- AuAg$_4$ in I4/m, tetragonal: DFT-r2SCAN elastic stiffness c33 134.9 GPa, elastic stiffness c44 43.14 GPa, ν$_{VRH}$ 0.377, speed of sound (longitudinal, polycrystalline) 3.549 km s⁻¹, transverse sound velocity v$_t$ of the polycrystalline aggregate 1.576 km s⁻¹, Debye temperature Θ$_D$ from the average sound velocity 204.6 K
- PbTl$_2$Se$_2$O$_8$ in R$\bar{3}$m, rhombohedral: DFT-PBEsol elastic stiffness c33 50.83 GPa, elastic stiffness c44 11.08 GPa, ν$_{VRH}$ 0.383, speed of sound (longitudinal, polycrystalline) 2.604 km s⁻¹, transverse sound velocity v$_t$ of the polycrystalline aggregate 1.136 km s⁻¹, Debye temperature Θ$_D$ from the average sound velocity 150.8 K
- Mo$_2$Ag$_2$CuAl$_3$ in P4mm, tetragonal: DFT-PBEsol elastic stiffness c33 224.3 GPa, elastic stiffness c44 70.00 GPa, ν$_{VRH}$ 0.326
- Ir$_7$Pd$_2$ in P$\bar{6}$2m, hexagonal, cell parameters taken from Ni$_7$Pd$_2$: DFT-r2SCAN elastic stiffness c33 1319 GPa, elastic stiffness c44 153.8 GPa, ν$_{VRH}$ 0.375, speed of sound (longitudinal, polycrystalline) 6.714 km s⁻¹, transverse sound velocity v$_t$ of the polycrystalline aggregate 3.007 km s⁻¹, Debye temperature Θ$_D$ from the average sound velocity 443.0 K
- Ta$_4$V$_3$ in P6/mmm, hexagonal: DFT-HSE06 elastic stiffness c33 338.1 GPa, elastic stiffness c44 73.35 GPa, ν$_{VRH}$ 0.376, speed of sound (longitudinal, polycrystalline) 4.721 km s⁻¹, transverse sound velocity v$_t$ of the polycrystalline aggregate 2.105 km s⁻¹, Debye temperature Θ$_D$ from the average sound velocity 280.1 K
- Ba$_5$Sb$_2$OTe in P4/mmm, tetragonal: DFT-r2SCAN elastic stiffness c33 61.47 GPa, elastic stiffness c44 15.67 GPa, ν$_{VRH}$ 0.257, speed of sound (longitudinal, polycrystalline) 3.465 km s⁻¹, transverse sound velocity v$_t$ of the polycrystalline aggregate 1.982 km s⁻¹, Debye temperature Θ$_D$ from the average sound velocity 193.7 K
- BaBiAsO$_6$ in P312, trigonal: DFT-PBEsol elastic stiffness c33 107.0 GPa, elastic stiffness c44 33.67 GPa, ν$_{VRH}$ 0.317, speed of sound (longitudinal, polycrystalline) 4.800 km s⁻¹, transverse sound velocity v$_t$ of the polycrystalline aggregate 2.486 km s⁻¹, Debye temperature Θ$_D$ from the average sound velocity 332.7 K
- Mg$_2$Ir$_3$Ga in R$\bar{3}$m, rhombohedral, cell parameters taken from Mg$_2$Co$_3$Ga: DFT-HSE06 elastic stiffness c33 265.4 GPa, elastic stiffness c44 49.37 GPa, ν$_{VRH}$ 0.422, speed of sound (longitudinal, polycrystalline) 4.748 km s⁻¹, transverse sound velocity v$_t$ of the polycrystalline aggregate 1.748 km s⁻¹, Debye temperature Θ$_D$ from the average sound velocity 239.0 K
- TiSnO4 in I-4m2: DFT-PBEsol elastic stiffness c33 218.5 GPa, elastic stiffness c44 30.96 GPa, ν$_{VRH}$ 0.379, speed of sound (longitudinal, polycrystalline) 6.917 km s⁻¹, transverse sound velocity v$_t$ of the polycrystalline aggregate 3.050 km s⁻¹, Debye temperature Θ$_D$ from the average sound velocity 439.9 K
- Li4PtO4 in I4/m: DFT-HSE06 (remark: doubtful: it relaxed to a cell whose proportions differ from the given one's by over 8%) elastic stiffness c33 123.7 GPa, elastic stiffness c44 34.03 GPa, ν$_{VRH}$ 0.293
- Ta$_6$FeSb$_2$ in P$\bar{6}$2m, hexagonal: DFT-PBEsol elastic stiffness c33 269.4 GPa, elastic stiffness c44 74.34 GPa, ν$_{VRH}$ 0.335, speed of sound (longitudinal, polycrystalline) 4.506 km s⁻¹, transverse sound velocity v$_t$ of the polycrystalline aggregate 2.243 km s⁻¹, Debye temperature Θ$_D$ from the average sound velocity 288.0 K
- Cd$_4$SSe$_2$Te in P4/mmm, tetragonal: DFT-PBEsol elastic stiffness c33 117.5 GPa, elastic stiffness c44 24.94 GPa, ν$_{VRH}$ 0.307, speed of sound (longitudinal, polycrystalline) 3.943 km s⁻¹, transverse sound velocity v$_t$ of the polycrystalline aggregate 2.081 km s⁻¹, Debye temperature Θ$_D$ from the average sound velocity 243.5 K